Crystal & System & Method & Remark & Result \\
\hline
(0001) surface of wurtzite CoO bearing 5.7 bridging OH groups per square nanometre, representing cobalt native oxide & reaction O-H* + HfCp(OMe)3 → O-Hf(OMe)3* + CpH (HfCp(OMe)3 = (cyclopentadienyl)trimethoxohafnium), lateral cell area 1.40 nm², under 10 Pa of gas & transition-state theory on r2SCAN+rVV10 & this method missed its lab check on sticking probabilities; includes a rearrangement of the surface; other bonds change too; with estimated vibrations & log10 of the net rate per site in s⁻¹, ignoring competing reactions (150 °C) 4.1; log10 of the net rate per site in s⁻¹, ignoring competing reactions (250 °C) 4.1; log10 of the net rate per site in s⁻¹, ignoring competing reactions (350 °C) 4.1; log10 of the net rate per site in s⁻¹, ignoring competing reactions (450 °C) 4.0 \\
amorphous SiO$_2$ with 4.1 OH per 100 Å² of surface & reaction O-H* + MoCl5 → O-MoCl4* + HCl at a full inhibitor layer of 1,3-dimethylimidazol-2-ylidene (bound by IMe + H* → C5H9N2*; 0.7 per nm²), lateral cell area 1.45 nm², under 10 Pa of gas & transition-state theory on rev-vdW-DF2//r2SCAN+rVV10 & not checked against measurements; one patch of a glass that a learned potential made; the slab has a lower form; with estimated vibrations & log10 of the net rate per site in s⁻¹, ignoring competing reactions (250 °C) -3.8; log10 of the net rate per site in s⁻¹, ignoring competing reactions (400 °C) -0.2; log10 of the net rate per site in s⁻¹, ignoring competing reactions (550 °C) 0.3 \\
bare (110) face of molybdenum & reaction Ru(tmm)(CO)3 → C7H5O3Ru* + H* (by C-H scission; Ru(tmm)(CO)3 = tricarbonyl(trimethylenemethane)ruthenium) at a full inhibitor layer of pyridine (bound by pyridine → C5H4N* + ½ H2; 4.6 per nm²), lateral cell area 1.54 nm², under 10 Pa of gas & transition-state theory on rev-vdW-DF2//r2SCAN+rVV10 & not checked against measurements; assumes that the H is carried off; with estimated vibrations & log10 of the net rate per site in s⁻¹, ignoring competing reactions (150 °C) -25.0; log10 of the net rate per site in s⁻¹, ignoring competing reactions (250 °C) -20.8; log10 of the net rate per site in s⁻¹, ignoring competing reactions (350 °C) -17.9 \\
amorphous HfO$_2$ with 6.7 OH per 100 Å² of surface & reaction Hthd → thd* + H* (by O-H scission; Hthd = 2,2,6,6-tetramethyl-3,5-heptanedione (enol)), lateral cell area 2.39 nm², under 10 Pa of gas & transition-state theory on r2SCAN+rVV10 & this method missed its lab check on sticking probabilities; a lower path may exist; an unconfirmed saddle; one patch of a glass that a learned potential made; other bonds change too; the product can fall back, so it assumes a further step that takes 1 s; with estimated vibrations & log10 of the net rate per site in s⁻¹, ignoring competing reactions (150 °C) 0.8; log10 of the net rate per site in s⁻¹, ignoring competing reactions (250 °C) 0.6; log10 of the net rate per site in s⁻¹, ignoring competing reactions (350 °C) -1.0; log10 of the net rate per site in s⁻¹, ignoring competing reactions (450 °C) -2.9 \\
β-Si$_3$N$_4$(0001) surface terminated with 6.0 OH nm⁻² and 6.0 NH nm⁻² & reaction O-H* + Mo(NMe2)4 → O-Mo(NMe2)3* + HNMe2 (Mo(NMe2)4 = tetrakis(dimethylamido)molybdenum), lateral cell area 1.50 nm², under 10 Pa of gas & transition-state theory on HSE06-D3(BJ)//r2SCAN+rVV10 & r2SCAN+rVV10 missed its lab check on sticking probabilities; from a constrained structure, not a true saddle; the slab has a lower form; with estimated vibrations & log10 of the net rate per site in s⁻¹, ignoring competing reactions (150 °C) 0.2; log10 of the net rate per site in s⁻¹, ignoring competing reactions (250 °C) -0.7; log10 of the net rate per site in s⁻¹, ignoring competing reactions (350 °C) -1.2; log10 of the net rate per site in s⁻¹, ignoring competing reactions (450 °C) -1.5 \\
bare (110) face of tungsten & reaction [C4H7O]* + HfCp2Me2 → Me* + [C4H7O]Hf(C5H5)2Me* (HfCp2Me2 = bis(cyclopentadienyl)dimethylhafnium) at a full inhibitor layer of butanal (bound by butanal → C4H7O* + ½ H2; 4.0 per nm²), less one molecule per cell,, lateral cell area 1.48 nm², under 10 Pa of gas & transition-state theory on optB88-vdW//r2SCAN+rVV10 & not checked against measurements; the product can fall back, so it assumes a further step that takes 1 s; with estimated vibrations & log10 of the net rate per site in s⁻¹, ignoring competing reactions (150 °C) -3.1; log10 of the net rate per site in s⁻¹, ignoring competing reactions (250 °C) -3.3; log10 of the net rate per site in s⁻¹, ignoring competing reactions (350 °C) -4.8 \\
clean TiN(100) surface & reaction [C2H6N]* + Ru(tmm)(CO)3 → [C2H6N]Ru(tmm)(CO)2* + CO (Ru(tmm)(CO)3 = tricarbonyl(trimethylenemethane)ruthenium) at a full inhibitor layer of bis(dimethylamino)dimethylsilane (bound by SiMe2(NMe2)2 → SiC4H12N* + C2H6N*; 1.1 per nm²), lateral cell area 1.78 nm², under 10 Pa of gas & transition-state theory on r2SCAN+rVV10 & not checked against measurements; its electronic state is in doubt; other bonds change too; with estimated vibrations & log10 of the net rate per site in s⁻¹, ignoring competing reactions (150 °C) -19.5; log10 of the net rate per site in s⁻¹, ignoring competing reactions (250 °C) -15.7; log10 of the net rate per site in s⁻¹, ignoring competing reactions (350 °C) -13.1 \\
bare (0001) face of ruthenium & reaction Ru(EtCp)2 → C14H17Ru* + H* (by C-H scission; Ru(EtCp)2 = bis(ethylcyclopentadienyl)ruthenium) at a full inhibitor layer of acetic acid (bound by AcOH → C2H3O2* + ½ H2; 7.6 per nm²), lateral cell area 1.57 nm², under 10 Pa of gas & transition-state theory on r2SCAN+rVV10 & not checked against measurements; from a constrained structure, not a true saddle; the final products' energy is unknown; the inhibitors move aside, over an unknown barrier; with estimated vibrations & log10 of the net rate per site in s⁻¹, ignoring competing reactions (150 °C) -35.0; log10 of the net rate per site in s⁻¹, ignoring competing reactions (250 °C) -28.6; log10 of the net rate per site in s⁻¹, ignoring competing reactions (350 °C) -24.3 \\
Ru(dmbd)(CO)$_2$* on a-Al$_2$O$_3$ (7.2 OH per nm²), formed via Ru(dmbd)(CO)$_3$ → Ru(dmbd)(CO)$_2$* + CO & reaction Ru(dmbd)(CO)2* + H2 → Ru(dmbd)(CO)(H2)* + CO (with the co-reactant's H-H bond parted), lateral cell area 1.11 nm², under 10 Pa of gas & transition-state theory on r2SCAN+rVV10 & not checked against measurements; one patch of a glass that a learned potential made; the slab has a lower form; with estimated vibrations & log10 of the net rate per site in s⁻¹, ignoring competing reactions (150 °C) -18.4; log10 of the net rate per site in s⁻¹, ignoring competing reactions (250 °C) -14.4; log10 of the net rate per site in s⁻¹, ignoring competing reactions (350 °C) -11.7; log10 of the net rate per site in s⁻¹, ignoring competing reactions (450 °C) -9.7 \\
bare (111) face of copper & reaction Ru(EtCp)2 → C14H17Ru* + H* (by C-H scission; Ru(EtCp)2 = bis(ethylcyclopentadienyl)ruthenium) at a full inhibitor layer of aniline (bound by aniline → C6H6N* + ½ H2; 5.4 per nm²), less one molecule per cell,, lateral cell area 1.48 nm², under 10 Pa of gas & transition-state theory on optB88-vdW//r2SCAN+rVV10 & not checked against measurements; assumes that the H is carried off; with estimated vibrations & log10 of the net rate per site in s⁻¹, ignoring competing reactions (150 °C) -18.1; log10 of the net rate per site in s⁻¹, ignoring competing reactions (250 °C) -14.8; log10 of the net rate per site in s⁻¹, ignoring competing reactions (350 °C) -12.4 \\
amorphous Ta$_2$O$_5$ with 4.7 OH per 100 Å² of surface & reaction C4H12NOSi* + H* → C4H13NOSi at a full inhibitor layer of bis(dimethylamino)dimethylsilane (bound by SiMe2(NMe2)2 + H* → SiC4H12N* + C2H7N; 3.1 per nm²), supercell area of 1.27 nm² & transition-state theory on ωB97M-V//r2SCAN+rVV10 & r2SCAN+rVV10 missed its lab check on layers' densities and losses; one patch of a glass that a learned potential made; the loss may only thin the layer; the slab has a lower form & log10 of the net rate per site in s⁻¹, ignoring competing reactions (150 °C) -6.2; log10 of the net rate per site in s⁻¹, ignoring competing reactions (250 °C) -1.1; log10 of the net rate per site in s⁻¹, ignoring competing reactions (350 °C) 2.4; log10 of the net rate per site in s⁻¹, ignoring competing reactions (450 °C) 4.8 \\
amorphous MoO$_3$ with an OH density of 4.1 nm⁻², as a model of native Mo oxide & reaction SiMe3(NMe2) → SiMe3* + NMe2* (SiMe3(NMe2) = (dimethylamino)trimethylsilane), lateral cell area 1.46 nm², under 10 Pa of gas & transition-state theory on optB88-vdW//r2SCAN+rVV10 & r2SCAN+rVV10 missed its lab check on sticking probabilities; a lower, reacted state exists; an electron probably moves on adsorption; one patch of a glass that a learned potential made; the adsorbed molecule is an ion; the product can fall back, so it assumes a further step that takes 1 s; with estimated vibrations & log10 of the net rate per site in s⁻¹, ignoring competing reactions (150 °C) -6.1; log10 of the net rate per site in s⁻¹, ignoring competing reactions (250 °C) -5.5; log10 of the net rate per site in s⁻¹, ignoring competing reactions (350 °C) -5.3; log10 of the net rate per site in s⁻¹, ignoring competing reactions (450 °C) -6.5 \\
hydroxylated monoclinic ZrO$_2$ (-111) surface with a bridging OH density of 4.5 nm⁻² & reaction [C5H13O2Si]* + HfCl4 → Cl* + [C5H13O2Si]HfCl3* at a full inhibitor layer of trimethoxy(propyl)silane (bound by Si(nPr)(OMe)3 + H* → SiC5H13O2* + CH4O; 2.3 per nm²), less one molecule per cell,, lateral cell area 1.33 nm², under 10 Pa of gas & transition-state theory on ωB97M-V//r2SCAN+rVV10 & not checked against measurements; other bonds change too; the product can fall back, so it assumes a further step that takes 1 s; with estimated vibrations & log10 of the net rate per site in s⁻¹, ignoring competing reactions (150 °C) -26.4; log10 of the net rate per site in s⁻¹, ignoring competing reactions (250 °C) -19.3; log10 of the net rate per site in s⁻¹, ignoring competing reactions (350 °C) -16.0 \\
amorphous WO3 with 4.1 OH per nm² (a model of tungsten's native oxide), carrying the product of O-H* + MoO2Cl2 → O-MoO2Cl* + HCl & reaction MoO2Cl* + H2 → (MoO2Cl·H2)* (with its H-H bond parted), lateral cell area 1.46 nm², under 10 Pa of gas & transition-state theory on HSE06-D3(BJ)//r2SCAN+rVV10 & not checked against measurements; a spin crossing wasn't calculated; one patch of a glass that a learned potential made; the path was followed in a higher electronic state; the precursor's own reaction is doubtful; the product can fall back, so it assumes a further step that takes 1 s; with estimated vibrations & log10 of the net rate per site in s⁻¹, ignoring competing reactions (150 °C) -17.7; log10 of the net rate per site in s⁻¹, ignoring competing reactions (250 °C) -13.8; log10 of the net rate per site in s⁻¹, ignoring competing reactions (350 °C) -11.2; log10 of the net rate per site in s⁻¹, ignoring competing reactions (450 °C) -9.3 \\
bare Pt(111) & reaction Mo(MeCp)(CO)2(NO) → C8H6MoNO3* + H* (by C-H scission; Mo(MeCp)(CO)2(NO) = dicarbonyl(methylcyclopentadienyl)(nitrosyl)molybdenum), 1.07 nm² cell, gas at 10 Pa & transition-state theory on r2SCAN+rVV10 & this method missed its lab check on sticking probabilities; assumes that the H is carried off; its electronic state is in doubt; with estimated vibrations & log10 of the net rate per site in s⁻¹, ignoring competing reactions (150 °C) 3.8; log10 of the net rate per site in s⁻¹, ignoring competing reactions (250 °C) 4.1; log10 of the net rate per site in s⁻¹, ignoring competing reactions (350 °C) 4.1; log10 of the net rate per site in s⁻¹, ignoring competing reactions (450 °C) 4.1 \\